Relaxed structures from a DFT study of these cases:
- the reaction YCl3* + DME(g) → YCl3(DME)* (DME = 1,2-dimethoxyethane) at a top Y atom (originally bonded to 5 O) on bare bixbyite Y2O3(111)
- the reaction YCl3(DME)* + 3 H* (on O) → Y vacancy holding 3 H + YCl3(DME)(g) (DME = 1,2-dimethoxyethane) at a top Y atom (originally bonded to 5 O) on bare bixbyite Y2O3(111)
- the reaction Y* + 3 HCl(g) + DME(g) → Y vacancy holding 3 H + YCl3(DME)(g) (DME = 1,2-dimethoxyethane) at a top Y atom (originally bonded to 5 O) on bare bixbyite Y2O3(111)
- the etch reaction 1/2 Y2O3(s) + 3 HCl(g) + DME(g) → YCl3(DME)(g) + 1.5 H2O(g) (DME = 1,2-dimethoxyethane) of bulk Y2O3 (Ia-3)
- a top Y atom (originally bonded to 5 O) carrying 3 Cl (the surface has 3 H on its O atoms) on bare bixbyite Y2O3(111)
- a top Y atom (originally bonded to 5 O) carrying 3 Cl and 1 DME (the surface has 3 H on its O atoms; DME = 1,2-dimethoxyethane) on bare bixbyite Y2O3(111)

They can include metastable forms and reference structures, such as a clean host or a free molecule. Learned potentials proposed many of the starting structures, and made any amorphous part.

A slab (C4Cl3H13O74Y48), relaxed in r2SCAN+rVV10 with the first 40 atoms held:
142
Lattice="14.9658 0 0 -7.4829 12.9608 0 0 0 27.5" pbc="T T F"
O -0.028 6.558 6
O -1.793 9.699 6
O 1.81 9.658 6
O 3.585 6.307 6.317
O -3.818 6.697 6.316
O 0.222 12.912 6.317
O 9.199 3.11 6.449
O 7.665 6.412 6.45
O 10.955 0.029 6.457
O 5.573 3.434 6.451
O 2.027 3.454 6.459
O 9.457 9.473 6.458
Y -0.003 8.639 6.75
Y 7.278 2.026 6.811
Y 9.565 5.29 6.811
Y 5.596 5.64 6.811
Y -1.866 5.791 6.893
Y 3.394 8.45 6.894
Y -1.538 11.675 6.894
Y 11.103 2.109 7.04
Y 3.754 2.286 7.041
Y 1.62 5.534 7.039
Y 7.582 8.562 7.041
Y -3.504 8.785 7.039
Y 1.873 11.597 7.039
Y 0.318 2.337 7.259
Y -5.621 11.512 7.259
Y 5.294 12.068 7.259
O 1.976 0.774 7.368
O 13.301 1.325 7.368
O 7.161 10.857 7.368
O 5.379 0.816 7.641
O 11.563 4.25 7.64
O 5.496 7.889 7.642
O -0.355 4.382 7.806
O 3.86 10.463 7.805
O -3.515 11.071 7.805
O -1.696 7.598 8.076
O 1.743 7.694 8.076
O -0.058 10.624 8.076
O 7.52 2.277 8.973
O 5.653 5.283 8.976
O 9.213 5.427 8.967
O 11.024 1.898 9.212
O 3.624 2.486 9.219
O 7.835 8.571 9.203
O 2.033 12.134 9.339
O 1.987 5.143 9.372
O -4.052 8.655 9.363
O -5.788 11.649 9.433
O 5.518 12.16 9.448
O 0.274 2.103 9.459
Y 2.141 0.885 9.804
Y 10.966 4.138 9.832
Y 5.862 7.441 9.809
Y 7.174 10.663 9.807
Y 5.624 1.34 9.85
Y 13.098 1.391 9.905
Y -0.005 4.327 9.997
Y 7.493 4.322 10.029
Y -3.737 10.793 9.994
Y 3.727 10.784 9.996
Y 9.137 1.217 10.248
Y 3.944 4.491 10.211
Y 1.811 7.289 10.21
Y 9.372 7.289 10.225
Y -2.156 7.738 10.179
Y 0.307 10.958 10.207
O -0.301 6.53 10.622
O 5.482 9.446 10.644
O 1.974 9.482 10.646
O -1.707 9.909 10.583
O -2.004 3.513 10.71
O -3.438 12.935 10.679
O 11.328 6.14 10.835
O 3.927 6.765 10.795
O 7.189 0.083 10.943
O 9.226 3.376 10.985
O 5.725 3.261 11.059
O 7.443 6.379 11.06
O 7.582 10.995 11.929
O 1.704 1.04 11.952
O 13.076 1.008 12.11
O 0.348 4.242 12.248
O 3.767 11.072 12.162
O 9.658 0.644 12.274
O -3.909 10.587 12.261
H 8.089 2.755 12.351
O 3.388 4.395 12.423
O 9.617 7.812 12.428
O 0.215 10.694 12.55
O 1.618 7.379 12.728
O -2.008 7.851 12.705
Y -1.854 10.017 12.743
Y -0.314 6.321 12.786
Y 2.223 9.659 12.911
Y 5.653 9.958 12.939
Y -4.019 12.848 12.913
Y -1.506 3.126 12.95
Y 11.199 6.306 12.989
Y 3.802 6.584 12.961
Y 1.899 2.842 13.146
Y 9.048 9.948 13.124
Y 0.392 12.862 13.149
O 7.569 2.519 13.161
Y 5.356 3.461 13.226
Y 7.686 6.674 13.282
Y 3.971 12.871 13.311
Y 7.452 12.954 13.279
O 5.732 5.656 13.408
O -2.033 5.153 13.583
O 4.04 8.619 13.596
O 3.861 1.917 13.674
O 7.313 8.744 13.723
O -1.901 12.149 13.832
O 9.384 5.239 13.864
O 0.065 2.082 14.037
O -5.672 11.935 14.011
O 5.75 11.84 14.054
O 2.182 11.581 14.303
Y 8.847 3.408 14.741
H -1.925 12.478 14.739
Cl 11.376 2.355 14.804
H 2.006 11.726 15.238
H 5.833 7.154 15.648
Cl 8.172 0.815 15.76
Cl 6.413 3.73 15.846
O 7.793 6.652 15.8
H 9.797 6.554 16.055
C 6.615 7.194 16.402
C 8.901 6.604 16.68
H 6.789 8.235 16.686
O 9.412 4.243 16.974
H 6.315 6.595 17.265
H 8.931 7.525 17.276
H 10.017 2.336 17.401
C 8.9 5.418 17.619
C 9.565 3.176 17.923
H 7.893 5.207 17.994
H 8.589 2.881 18.315
H 9.557 5.639 18.469
H 10.222 3.504 18.732

A slab (C4Cl3H13O74Y48), relaxed in r2SCAN+rVV10 with the first 40 atoms held:
142
Lattice="14.9658 0 0 -7.4829 12.9608 0 0 0 27.5" pbc="T T F"
O -0.028 6.558 6
O -1.793 9.699 6
O 1.81 9.658 6
O 3.585 6.307 6.317
O -3.818 6.697 6.316
O 0.222 12.912 6.317
O 9.199 3.11 6.449
O 7.665 6.412 6.45
O 10.955 0.029 6.457
O 5.573 3.434 6.451
O 2.027 3.454 6.459
O 9.457 9.473 6.458
Y -0.003 8.639 6.75
Y 7.278 2.026 6.811
Y 9.565 5.29 6.811
Y 5.596 5.64 6.811
Y -1.866 5.791 6.893
Y 3.394 8.45 6.894
Y -1.538 11.675 6.894
Y 11.103 2.109 7.04
Y 3.754 2.286 7.041
Y 1.62 5.534 7.039
Y 7.582 8.562 7.041
Y -3.504 8.785 7.039
Y 1.873 11.597 7.039
Y 0.318 2.337 7.259
Y -5.621 11.512 7.259
Y 5.294 12.068 7.259
O 1.976 0.774 7.368
O 13.301 1.325 7.368
O 7.161 10.857 7.368
O 5.379 0.816 7.641
O 11.563 4.25 7.64
O 5.496 7.889 7.642
O -0.355 4.382 7.806
O 3.86 10.463 7.805
O -3.515 11.071 7.805
O -1.696 7.598 8.076
O 1.743 7.694 8.076
O -0.058 10.624 8.076
O 7.524 2.276 8.974
O 5.657 5.285 8.977
O 9.211 5.427 8.968
O 11.022 1.898 9.213
O 3.625 2.485 9.218
O 7.834 8.57 9.203
O 2.033 12.134 9.341
O 1.986 5.143 9.37
O -4.053 8.655 9.364
O -5.787 11.65 9.432
O 5.518 12.16 9.447
O 0.274 2.103 9.459
Y 2.142 0.885 9.803
Y 5.625 1.339 9.85
Y 10.965 4.137 9.832
Y 5.863 7.441 9.812
Y 7.176 10.664 9.804
Y 13.098 1.391 9.905
Y -0.006 4.327 9.998
Y 7.493 4.324 10.031
Y -3.737 10.793 9.994
Y 3.726 10.783 9.993
Y 3.944 4.491 10.208
Y 1.809 7.288 10.209
Y 9.37 7.29 10.23
Y -2.157 7.738 10.178
Y 0.307 10.955 10.207
Y 9.138 1.215 10.252
O -0.302 6.53 10.622
O 5.481 9.449 10.638
O 1.974 9.48 10.645
O -1.707 9.909 10.583
O -2.006 3.513 10.709
O -3.437 12.935 10.679
O 11.327 6.14 10.833
O 3.925 6.765 10.792
O 7.193 0.079 10.942
O 9.223 3.375 10.994
O 5.723 3.261 11.053
O 7.446 6.38 11.072
O 7.584 10.998 11.924
O 1.704 1.039 11.951
O 13.075 1.007 12.108
O 0.346 4.243 12.247
O 3.762 11.075 12.159
O 9.656 0.66 12.289
H 8.032 2.703 12.318
O -3.909 10.587 12.261
O 3.384 4.393 12.418
O 9.619 7.813 12.432
O 0.214 10.69 12.55
O 1.617 7.378 12.729
O -2.009 7.851 12.703
Y -1.855 10.015 12.743
Y -0.315 6.319 12.787
Y 2.224 9.656 12.911
Y 5.652 9.963 12.924
Y -4.021 12.848 12.913
Y -1.506 3.123 12.95
Y 11.199 6.31 12.985
Y 3.801 6.581 12.957
O 7.529 2.465 13.136
Y 1.896 2.841 13.145
Y 9.046 9.946 13.124
Y 5.35 3.458 13.223
Y 0.388 12.855 13.151
Y 7.682 6.666 13.297
Y 3.972 12.871 13.315
Y 7.452 12.953 13.278
O 5.729 5.654 13.386
O -2.035 5.153 13.582
O 4.046 8.617 13.594
O 3.856 1.915 13.677
O 7.307 8.742 13.699
O -1.9 12.147 13.835
O 9.378 5.239 13.854
O 0.064 2.081 14.035
O 5.751 11.838 14.048
O -5.673 11.934 14.011
O 2.182 11.573 14.303
Y 8.882 3.36 14.658
H -1.931 12.477 14.742
Cl 11.413 2.34 14.812
H 2.016 11.719 15.239
H 5.815 7.607 15.328
Cl 8.217 0.824 15.764
Cl 6.466 3.748 15.798
H 10.078 6.179 16.031
O 7.597 6.805 15.956
C 6.313 7.36 16.262
O 9.453 4.398 16.74
H 5.728 6.625 16.824
H 6.434 8.28 16.844
C 9.592 5.81 16.934
C 8.294 6.546 17.162
H 9.194 2.612 17.686
H 8.523 7.504 17.653
H 7.646 5.974 17.839
H 10.252 5.969 17.794
C 9.235 3.667 17.953
H 8.287 3.95 18.412
H 10.067 3.847 18.639

A slab (C4Cl3H13O74Y48), relaxed in r2SCAN+rVV10 with the first 40 atoms held:
142
Lattice="14.9658 0 0 -7.4829 12.9608 0 0 0 27.5" pbc="T T F"
O -0.028 6.558 6
O -1.793 9.699 6
O 1.81 9.658 6
O 3.585 6.307 6.317
O -3.818 6.697 6.316
O 0.222 12.912 6.317
O 9.199 3.11 6.449
O 7.665 6.412 6.45
O 10.955 0.029 6.457
O 5.573 3.434 6.451
O 2.027 3.454 6.459
O 9.457 9.473 6.458
Y -0.003 8.639 6.75
Y 7.278 2.026 6.811
Y 9.565 5.29 6.811
Y 5.596 5.64 6.811
Y -1.866 5.791 6.893
Y 3.394 8.45 6.894
Y -1.538 11.675 6.894
Y 11.103 2.109 7.04
Y 3.754 2.286 7.041
Y 1.62 5.534 7.039
Y 7.582 8.562 7.041
Y -3.504 8.785 7.039
Y 1.873 11.597 7.039
Y 0.318 2.337 7.259
Y -5.621 11.512 7.259
Y 5.294 12.068 7.259
O 1.976 0.774 7.368
O 13.301 1.325 7.368
O 7.161 10.857 7.368
O 5.379 0.816 7.641
O 11.563 4.25 7.64
O 5.496 7.889 7.642
O -0.355 4.382 7.806
O 3.86 10.463 7.805
O -3.515 11.071 7.805
O -1.696 7.598 8.076
O 1.743 7.694 8.076
O -0.058 10.624 8.076
O 7.518 2.285 8.962
O 5.665 5.278 8.98
O 9.208 5.406 8.977
O 11.015 1.891 9.205
O 3.628 2.486 9.222
O 7.83 8.569 9.205
O 2.039 12.132 9.341
O 1.987 5.143 9.372
O -4.057 8.649 9.359
O -5.795 11.653 9.431
O 5.521 12.158 9.447
O 0.266 2.101 9.462
Y 2.139 0.88 9.827
Y 10.969 4.135 9.833
Y 5.861 7.442 9.809
Y 7.182 10.665 9.809
Y 5.6 1.337 9.858
Y 13.1 1.385 9.919
Y -0.009 4.33 10
Y 7.487 4.329 10.048
Y -3.742 10.797 10.001
Y 3.739 10.778 9.995
Y 9.084 1.205 10.127
Y 3.941 4.493 10.214
Y 1.807 7.288 10.211
Y 9.374 7.289 10.229
Y -2.161 7.75 10.192
Y 0.303 10.94 10.21
O -0.304 6.535 10.617
O 1.993 9.483 10.639
O -1.707 9.924 10.567
O -2.013 3.505 10.71
O 5.479 9.45 10.654
O -3.432 12.939 10.675
O 11.317 6.131 10.838
O 3.928 6.769 10.789
O 7.242 0.099 10.928
O 9.229 3.318 11.01
O 5.73 3.255 11.07
O 7.438 6.372 11.061
O 7.574 11.003 11.932
O 1.695 1.042 11.956
O 13.053 1.005 12.133
O 0.338 4.251 12.245
O -3.951 10.553 12.227
O 3.747 11.144 12.16
O 9.697 0.865 12.311
H 9.768 1.832 12.386
H 8.003 2.813 12.384
O 3.38 4.415 12.411
O 9.598 7.801 12.426
O 0.243 10.687 12.518
O 1.615 7.394 12.724
O -2.025 7.842 12.69
Y -1.868 10.077 12.747
Y -0.328 6.339 12.787
Y 2.217 9.676 12.905
Y 5.665 9.962 12.934
Y -1.501 3.133 12.957
Y 11.198 6.313 12.997
Y 3.796 6.598 12.956
Y -3.913 12.833 12.983
Y 1.895 2.841 13.138
Y 9.057 9.959 13.126
O 7.545 2.563 13.22
Y 5.329 3.475 13.246
Y 0.148 12.816 13.202
Y 7.681 6.688 13.284
Y -7.465 12.959 13.282
O 5.722 5.671 13.424
Y 4.028 12.85 13.402
O -1.87 12.153 13.549
O -2.033 5.155 13.587
O 4.041 8.643 13.576
O 3.84 1.957 13.677
O 7.304 8.754 13.728
O 9.362 5.256 13.895
O 0.062 2.084 14.042
O -5.655 11.928 14.023
O 5.77 11.838 14.082
O 2.148 11.628 14.271
Cl 11.304 2.424 14.731
Y 8.747 3.488 14.86
H 1.959 11.809 15.197
H 5.748 7.014 15.644
Cl 8.277 0.887 15.778
O 7.729 6.625 15.813
Cl 6.307 3.735 15.909
H 9.734 6.634 16.071
C 6.53 7.159 16.384
H 6.659 8.228 16.577
C 8.837 6.676 16.694
O 9.36 4.335 17.059
H 8.828 7.624 17.245
H 6.266 6.62 17.297
H 9.968 2.434 17.507
C 8.878 5.534 17.684
C 9.535 3.286 18.025
H 7.888 5.338 18.108
H 8.57 3.003 18.45
H 9.569 5.787 18.496
H 10.215 3.628 18.809

A slab (C4Cl3H13O74Y48), relaxed in r2SCAN+rVV10 with the first 40 atoms held:
142
Lattice="14.9658 0 0 -7.4829 12.9608 0 0 0 27.5" pbc="T T F"
O -0.028 6.558 6
O -1.793 9.699 6
O 1.81 9.658 6
O 3.585 6.307 6.317
O -3.818 6.697 6.316
O 0.222 12.912 6.317
O 9.199 3.11 6.449
O 7.665 6.412 6.45
O 10.955 0.029 6.457
O 5.573 3.434 6.451
O 2.027 3.454 6.459
O 9.457 9.473 6.458
Y -0.003 8.639 6.75
Y 7.278 2.026 6.811
Y 9.565 5.29 6.811
Y 5.596 5.64 6.811
Y -1.866 5.791 6.893
Y 3.394 8.45 6.894
Y -1.538 11.675 6.894
Y 11.103 2.109 7.04
Y 3.754 2.286 7.041
Y 1.62 5.534 7.039
Y 7.582 8.562 7.041
Y -3.504 8.785 7.039
Y 1.873 11.597 7.039
Y 0.318 2.337 7.259
Y -5.621 11.512 7.259
Y 5.294 12.068 7.259
O 1.976 0.774 7.368
O 13.301 1.325 7.368
O 7.161 10.857 7.368
O 5.379 0.816 7.641
O 11.563 4.25 7.64
O 5.496 7.889 7.642
O -0.355 4.382 7.806
O 3.86 10.463 7.805
O -3.515 11.071 7.805
O -1.696 7.598 8.076
O 1.743 7.694 8.076
O -0.058 10.624 8.076
O 7.601 2.263 9.022
O 5.636 5.273 8.967
O 9.208 5.385 8.956
O 10.979 1.934 9.246
O 3.64 2.475 9.225
O 7.817 8.562 9.207
O -4.067 8.644 9.342
O 1.986 5.13 9.353
O -5.809 11.65 9.431
O 5.514 12.15 9.441
O 2.046 12.185 9.415
O 0.271 2.087 9.456
Y 2.143 0.865 9.834
Y 11.054 4.186 9.77
Y 5.834 7.45 9.816
Y 7.171 10.654 9.821
Y 5.613 1.304 9.856
Y 13.096 1.376 9.906
Y 7.416 4.342 9.935
Y 0.007 4.311 10
Y -3.761 10.783 10.006
Y 3.723 10.767 9.997
Y 3.912 4.484 10.222
Y 1.775 7.289 10.2
Y 9.379 7.277 10.218
Y -2.158 7.75 10.188
Y 0.289 10.952 10.219
Y 9.149 1.194 10.393
O -1.728 9.935 10.549
O -0.318 6.497 10.593
O 1.964 9.478 10.61
O -2.003 3.5 10.686
O 5.458 9.439 10.656
O -3.423 12.923 10.688
O 11.331 6.143 10.792
O 3.885 6.768 10.759
O 7.247 0.1 10.973
O 7.434 6.333 11.004
O 5.749 3.239 11.063
O 9.247 3.509 11.1
H 9.346 4.106 11.906
O 1.676 0.979 11.955
O 7.551 10.926 11.951
O 13.022 0.971 12.084
O 3.697 11.115 12.146
H 7.116 2.19 12.179
O 0.322 4.213 12.238
O -3.999 10.496 12.22
O 3.312 4.376 12.387
O 9.561 7.736 12.41
O 0.203 10.631 12.504
O 9.572 1.066 12.632
O -2.008 7.806 12.626
O 1.563 7.386 12.685
Y -1.9 10.031 12.738
Y -0.35 6.296 12.766
Y -1.513 3.08 12.942
Y 3.722 6.596 12.929
Y 2.175 9.655 12.895
Y 11.207 6.322 13.004
Y 5.633 9.905 12.961
Y -3.941 12.78 13.017
O 7.118 2.133 13.146
Y 1.856 2.785 13.131
Y 9.019 9.868 13.137
O 5.637 5.683 13.172
Y 7.638 6.514 13.195
Y 5.252 3.478 13.259
O 9.418 4.902 13.332
Y 0.122 12.728 13.287
Y 7.461 12.892 13.288
Y 3.943 12.851 13.354
O -2.051 5.103 13.577
O 3.982 8.62 13.566
O -1.933 12.048 13.611
O 3.788 1.931 13.718
O 7.27 8.589 13.707
O 0.039 2.024 14.025
O 5.715 11.799 14.048
O -5.69 11.854 14.032
Y 9.065 2.87 14.09
O 2.099 11.551 14.3
Cl 11.642 2.2 14.883
H 1.974 11.708 15.241
O -3.892 7.114 15.346
H -4.193 9.13 15.262
Cl 6.935 4.212 15.375
Cl 8.228 0.9 15.786
H 11.774 5.265 15.768
H 9.055 5.787 15.81
H 9.384 8.212 15.929
C -4.489 8.286 15.893
C 11.142 6.005 16.267
O 9.758 3.992 16.377
C 9.763 5.399 16.542
H -4.105 8.475 16.899
H -3.321 6.355 17.174
H 10.09 2.241 17.355
C 10.225 3.303 17.538
H 9.384 5.647 17.539
H 11.284 3.512 17.716
H 9.63 3.605 18.404

A slab (C4Cl3H13O74Y48), relaxed in r2SCAN+rVV10 with the first 40 atoms held:
142
Lattice="14.9658 0 0 -7.4829 12.9608 0 0 0 27.5" pbc="T T F"
O -0.028 6.558 6
O -1.793 9.699 6
O 1.81 9.658 6
O 3.585 6.307 6.317
O -3.818 6.697 6.316
O 0.222 12.912 6.317
O 9.199 3.11 6.449
O 7.665 6.412 6.45
O 10.955 0.029 6.457
O 5.573 3.434 6.451
O 2.027 3.454 6.459
O 9.457 9.473 6.458
Y -0.003 8.639 6.75
Y 7.278 2.026 6.811
Y 9.565 5.29 6.811
Y 5.596 5.64 6.811
Y -1.866 5.791 6.893
Y 3.394 8.45 6.894
Y -1.538 11.675 6.894
Y 11.103 2.109 7.04
Y 3.754 2.286 7.041
Y 1.62 5.534 7.039
Y 7.582 8.562 7.041
Y -3.504 8.785 7.039
Y 1.873 11.597 7.039
Y 0.318 2.337 7.259
Y -5.621 11.512 7.259
Y 5.294 12.068 7.259
O 1.976 0.774 7.368
O 13.301 1.325 7.368
O 7.161 10.857 7.368
O 5.379 0.816 7.641
O 11.563 4.25 7.64
O 5.496 7.889 7.642
O -0.355 4.382 7.806
O 3.86 10.463 7.805
O -3.515 11.071 7.805
O -1.696 7.598 8.076
O 1.743 7.694 8.076
O -0.058 10.624 8.076
O 7.601 2.263 9.022
O 5.635 5.273 8.967
O 9.208 5.385 8.956
O 10.979 1.934 9.246
O 3.639 2.475 9.225
O 7.817 8.562 9.207
O -4.067 8.644 9.342
O 1.986 5.13 9.353
O -5.809 11.649 9.431
O 5.514 12.15 9.441
O 2.045 12.185 9.415
O 0.271 2.087 9.456
Y 2.143 0.865 9.834
Y 11.054 4.186 9.77
Y 5.834 7.45 9.816
Y 7.171 10.654 9.821
Y 5.613 1.304 9.856
Y 13.095 1.376 9.906
Y 7.416 4.342 9.935
Y 0.006 4.31 10
Y -3.761 10.783 10.006
Y 3.723 10.767 9.997
Y 3.912 4.484 10.222
Y 1.775 7.289 10.2
Y 9.379 7.277 10.217
Y -2.158 7.75 10.188
Y 0.288 10.952 10.219
Y 9.149 1.194 10.393
O -1.728 9.935 10.549
O -0.318 6.497 10.593
O 1.964 9.478 10.61
O -2.003 3.5 10.686
O 5.458 9.439 10.656
O -3.423 12.923 10.688
O 11.331 6.143 10.792
O 3.885 6.768 10.759
O 7.247 0.1 10.973
O 7.434 6.333 11.004
O 5.749 3.239 11.063
O 9.247 3.509 11.1
H 9.346 4.105 11.906
O 1.676 0.978 11.955
O 7.55 10.927 11.951
O 13.022 0.971 12.084
O 3.697 11.115 12.146
H 7.116 2.189 12.179
O 0.322 4.213 12.239
O -4 10.496 12.22
O 3.312 4.376 12.387
O 9.561 7.736 12.41
O 0.203 10.631 12.504
O 9.572 1.066 12.632
O -2.008 7.806 12.626
O 1.563 7.385 12.685
Y -1.9 10.031 12.738
Y -0.35 6.296 12.767
Y -1.513 3.08 12.943
Y 3.722 6.595 12.929
Y 2.175 9.655 12.895
Y 11.206 6.322 13.005
Y 5.633 9.905 12.961
Y -3.941 12.78 13.017
O 7.118 2.133 13.146
Y 1.856 2.785 13.131
Y 9.019 9.869 13.137
O 5.638 5.683 13.173
Y 7.639 6.514 13.195
Y 5.252 3.478 13.259
O 9.418 4.903 13.333
Y 0.122 12.728 13.287
Y 7.461 12.892 13.289
Y 3.942 12.851 13.354
O -2.051 5.103 13.576
O 3.982 8.62 13.566
O -1.933 12.048 13.611
O 3.788 1.931 13.718
O 7.269 8.59 13.707
O 0.039 2.024 14.025
O 5.715 11.799 14.048
O -5.69 11.854 14.032
Y 9.065 2.87 14.091
O 2.099 11.551 14.3
Cl 11.641 2.2 14.884
H 1.973 11.707 15.241
O -3.892 7.116 15.346
H -4.192 9.132 15.262
Cl 6.934 4.211 15.377
Cl 8.229 0.899 15.786
H 11.774 5.267 15.769
H 9.054 5.788 15.807
H 9.385 8.215 15.93
C -4.488 8.288 15.893
C 11.142 6.007 16.268
O 9.758 3.993 16.377
C 9.762 5.401 16.541
H -4.103 8.478 16.899
H -3.322 6.357 17.176
H 10.092 2.243 17.356
C 10.224 3.305 17.538
H 9.381 5.65 17.537
H 11.282 3.516 17.719
H 9.626 3.607 18.404

A slab (C4Cl3H13O74Y48), relaxed in r2SCAN+rVV10 with the first 40 atoms held:
142
Lattice="14.9658 0 0 -7.4829 12.9608 0 0 0 27.5" pbc="T T F"
O -0.028 6.558 6
O -1.793 9.699 6
O 1.81 9.658 6
O 3.585 6.307 6.317
O -3.818 6.697 6.316
O 0.222 12.912 6.317
O 9.199 3.11 6.449
O 7.665 6.412 6.45
O 10.955 0.029 6.457
O 5.573 3.434 6.451
O 2.027 3.454 6.459
O 9.457 9.473 6.458
Y -0.003 8.639 6.75
Y 7.278 2.026 6.811
Y 9.565 5.29 6.811
Y 5.596 5.64 6.811
Y -1.866 5.791 6.893
Y 3.394 8.45 6.894
Y -1.538 11.675 6.894
Y 11.103 2.109 7.04
Y 3.754 2.286 7.041
Y 1.62 5.534 7.039
Y 7.582 8.562 7.041
Y -3.504 8.785 7.039
Y 1.873 11.597 7.039
Y 0.318 2.337 7.259
Y -5.621 11.512 7.259
Y 5.294 12.068 7.259
O 1.976 0.774 7.368
O 13.301 1.325 7.368
O 7.161 10.857 7.368
O 5.379 0.816 7.641
O 11.563 4.25 7.64
O 5.496 7.889 7.642
O -0.355 4.382 7.806
O 3.86 10.463 7.805
O -3.515 11.071 7.805
O -1.696 7.598 8.076
O 1.743 7.694 8.076
O -0.058 10.624 8.076
O 7.6 2.24 9.045
O 5.678 5.259 8.97
O 9.198 5.38 8.988
O 3.634 2.467 9.214
O 7.812 8.568 9.213
O 10.975 1.931 9.254
O 2.016 5.133 9.33
O -4.07 8.623 9.337
O 0.273 2.083 9.45
O -5.816 11.658 9.421
O 2.016 12.177 9.425
O 5.517 12.155 9.454
Y 2.141 0.858 9.817
Y 11.08 4.229 9.811
Y 5.833 7.47 9.801
Y 5.6 1.295 9.85
Y 13.084 1.388 9.898
Y 7.191 10.659 9.867
Y 0.033 4.306 9.982
Y 7.428 4.337 10.048
Y -3.764 10.771 9.99
Y 3.718 10.785 10
Y 3.93 4.482 10.187
Y 1.826 7.278 10.197
Y 9.371 7.27 10.232
Y -2.125 7.75 10.174
Y 0.249 10.887 10.228
Y 9.11 1.2 10.371
O -0.25 6.489 10.554
O 1.964 9.469 10.63
O -1.766 9.931 10.578
O -1.966 3.516 10.679
O 5.444 9.46 10.673
O -3.428 12.925 10.667
O 3.937 6.751 10.797
O 11.35 6.192 10.868
O 7.23 0.045 11.002
O 5.713 3.213 11.024
O 7.329 6.352 11.04
O 9.387 3.454 11.08
O 1.677 0.979 11.947
H 8.835 3.732 11.884
O 7.58 10.91 12.002
O 12.939 1.022 12.093
O -4.083 10.531 12.143
O 3.63 11.176 12.149
O 0.374 4.203 12.218
O 3.408 4.398 12.364
O 9.472 7.604 12.397
O -1.832 7.799 12.496
O 0.136 10.524 12.551
Y -0.271 6.275 12.728
O 1.627 7.365 12.71
O 9.323 1.136 12.788
Y -2.076 9.97 12.848
Y -1.492 3.123 12.934
Y 2.17 9.649 12.903
O 7.78 4.035 12.963
Y 3.756 6.599 12.981
Y 5.671 9.926 12.962
Y -3.965 12.785 12.973
Y 1.918 2.794 13.105
Y -3.59 6.688 13.111
Y 5.391 3.522 13.155
Y 7.558 6.495 13.224
Y 0.058 12.58 13.19
Y 9.132 9.788 13.291
Y 7.496 12.88 13.285
Y 3.943 12.879 13.357
O -2.047 5.173 13.531
O 3.876 1.943 13.607
O 3.994 8.654 13.556
O -1.979 12.018 13.624
O 5.569 5.651 13.708
O 7.245 8.593 13.707
O 0.072 2.044 13.996
O 5.68 11.85 14.049
Y 9.02 2.827 14.126
O -5.682 11.875 14.053
O -3.724 8.792 14.319
O 2.006 11.636 14.331
Cl 6.771 1.736 14.93
Cl 11.605 2.269 14.882
Cl 9.622 5.521 14.964
H -3.664 8.808 15.278
H 1.938 11.74 15.289
H -0.398 11.475 16.162
O 9.134 2.759 16.815
H 10.758 4.007 16.766
O 1.122 12.64 16.843
C -0.164 12.074 17.043
H -0.94 12.838 17.141
H 7.377 1.896 17.396
C 10.199 3.437 17.496
C 8.405 1.948 17.75
C 8.991 0.555 17.894
H 10.082 0.601 17.869
H -0.165 11.432 17.932
H 10.868 2.718 17.977
H 9.775 4.111 18.246
H 8.408 2.455 18.721
H 8.689 0.126 18.859
